Calculated properties

According to r²SCAN, MnHfCl6 in R-3, no. 148 has a volume of 24.4 Å³ per atom.